CoNi₂RhRu₂ (Cm) (at 16 GPa) was studied in DFT-r2SCAN, where its net magnetization equals 0.7 μB per atom.
CoRh₄Si₂ (R3̄m) (spins up-up-down) was studied in HSE12s, where its net magnetization equals 0.1 μB per atom.
Within HSEsol, Cr₄S₈Sn (F4̄3m) (spins up-up-down-down) is found to have a net magnetization of 0.0 μB per atom.
Within DFT-r2SCAN, Al₄Co₂IrNi (R3̄m) is found to have a net magnetization of 0.2 μB per atom.
Ag₂F₈IrSr (P2/m) (on the lattice of BaAg2IrF8) was studied in optPBE-vdW, where its net magnetization equals 0.1 μB per atom.
Within mBEEF, FeO₆RuSc₂ (P4/mmm) is found to have a net magnetization of 0.6 μB per atom.
IrLaO₆Sb (P3̄1m) was studied in DFT-HSE06, where its net magnetization equals 0.1 μB per atom.
Within DFT-HSE06, FeMg₂O₄ (Cmmm) (spins up-up-down) is found to have a net magnetization of 0.1 μB per atom.
Within r2SCANh, CuF₆La (R3̄m) is found to have a net magnetization of 0.2 μB per atom.
Within rev-vdW-DF2, MoF₅ (molybdenum pentafluoride) (C2/m) is found to have a net magnetization of 0.2 μB per atom.
Within optPBE-vdW, Mg₂MnO₆Te (P1) (spins parallel) is found to have a net magnetization of 0.5 μB per atom.
S₄TiV (P3̄m1) (on the lattice of HfVS4) was studied in HSE06+D3(BJ), where its net magnetization equals 0.2 μB per atom.